First-principles data

Q: What does PET-MAD-S 1.6+D3(BJ) (machine-learned potential) give for ZnPbNa2F6 (Fm-3m, no. 225)?
A: The lowest optical phonon at the zone centre (negative if imaginary) is -148.1 cm⁻¹.

Q: What does hybrid DFT (HSE06) give for AlGa3P2As2 (R3m, no. 160) ((11-20) in-plane biaxial strain of +2%)?
A: The calculated smallest direct gap is 1.694 eV.

Q: What does WC give for Cd6SeS5 (P-62m)?
A: The calculated smallest direct gap is 0.341 eV.

Task: estimate the LAK result for Sn2Sr3Li4N6 (C2/m, no. 12) (remark: doubtful: it includes the strain energy of another functional's geometry).
Answer: formation energy -0.54 eV/atom

Q: What does MACE-MPA-0 (machine-learned potential) give for LaPdGe2Si (I4mm) (-2% biaxial strain in the (100) plane)?
A: The lowest optical phonon at the zone centre (negative if imaginary) is 85.96 cm⁻¹.

Task: estimate the LDA+SOC result for Ga2CuTa (P4/mmm, no. 123).
Answer: calculated band gap 0.00 eV

Q: What does DFT-LDA give for SnPt5 (P-1, no. 2)?
A: The density of states within about 0.4 eV of the Fermi level is 0.808 states/eV per atom.

Task: estimate the mBEEF result for Sn3Si4C3 (R3m, no. 160) ((0001) in-plane biaxial strain of +1%) (remark: doubtful).
Answer: density of states within about 0.2 eV of the Fermi level 0.109 states/eV per atom